Computed values

SrCaMgBi2 (Cmc21) by DFT (r2SCAN) => n (E ∥ a) 3.269, index of refraction for b-polarized light 3.251, refractive index nc (E ∥ c) 3.281
BaTe2F10 (#15), holes by r²SCAN + spin-orbit coupling => thermopower S with 1e+18 carriers/cm³ at 900 K 818 μV/K, thermopower S with 1e+19 carriers/cm³ at 900 K 619 μV/K, thermopower S with 1e+20 carriers/cm³ at 900 K 420 μV/K, thermopower S with 1e+21 carriers/cm³ at 900 K 220 μV/K
CrBa2N3 (#2), 300 K by DFT (r2SCAN) => cubic force at classical thermal amplitudes (% of harmonic) 15, percentage of the inverse lifetime of heat-carrying phonons due to four-phonon collisions 7, coherences' conductivity κC as a percentage of total lattice thermal conductivity 5
Nb3TaLi4O12 (#146), holes by HSE06 + spin-orbit coupling => thermopower S with 1e+18 carriers/cm³ at 900 K 887 μV/K, thermopower S with 1e+19 carriers/cm³ at 900 K 689 μV/K, thermopower S with 1e+20 carriers/cm³ at 900 K 491 μV/K, thermopower S with 1e+21 carriers/cm³ at 900 K 295 μV/K
Sr(BH4)2 (Pbcn) by DFT (r2SCAN) => averaged Sr self-IFC 79 N/m, averaged B self-IFC 507 N/m, averaged H self-IFC 142 N/m
FeSr2H6 (#225) by DFT (r2SCAN) => low-frequency dielectric constant 9.7
PrP (Fm-3m), electrons by r²SCAN + spin-orbit coupling (remark: The undoped crystal's own electrons and holes change the coefficient by 10 μV/K or more up to 10²⁰ per cm³ at 300 K, up to 10²⁰ at 600 K and up to 10²⁰ at 900 K, and the second set's often at heavier doping and lower temperature too. Those values hang on the overlap, and on giving electrons and holes the same relaxation time. r2SCAN can close a real gap. In the DFT code and without spin-orbit coupling, HSE06 gives these bands no gap) => thermopower S with 1e+18 carriers/cm³ at 900 K -9 μV/K, thermopower S with 1e+19 carriers/cm³ at 900 K -10 μV/K, thermopower S with 1e+20 carriers/cm³ at 900 K -18 μV/K, thermopower S with 1e+21 carriers/cm³ at 900 K -49 μV/K
V4SrCs2O12 (#123) by DFT (r2SCAN) => shortest V–O distance 1.64 angstrom, shortest Sr–O distance 2.62 angstrom, shortest Cs–O distance 3.22 angstrom